Simulation summary

| compound | case | theory | remark | lower-bound log₁₀ uptake-rate ratio, oxidised Cu/HfO2, at 150 °C | lower-bound log₁₀ uptake-rate ratio, oxidised Cu/HfO2, at 250 °C | lower-bound log₁₀ uptake-rate ratio, oxidised Cu/HfO2, at 350 °C | upper limit of lg(R_Cu,ox/R_HfO2) at T = 150 °C | upper limit of lg(R_Cu,ox/R_HfO2) at T = 250 °C | upper limit of lg(R_Cu,ox/R_HfO2) at T = 350 °C |
|---|---|---|---|---|---|---|---|---|---|
| model native CuO_x surface (Cu2O(100), 5.6 bridge-bonded OH per nm²) relative to an amorphous HfO2 surface (6.7 OH per nm²) | initial uptake of tetrakis(dimethylamido)hafnium after the inhibitor bis(dimethylamino)dimethylsilane (100 Pa; a full layer wherever it stays), p_precursor = 10 Pa | transition-state theory on r2SCAN+rVV10 (no better than guessing on published processes) | this method missed its lab check on sticking probabilities; first steps on ideal surfaces, not a film's selectivity; one patch of a glass that a learned potential made; the limits are for a further step that takes 1 s or no time; this approach missed its lab check on selectivity; uptake on HfO2 is rough; uptake on oxidised Cu may be too high | 6.7 | 5.8 | 5.2 | 11.9 | 10.1 | 8.8 |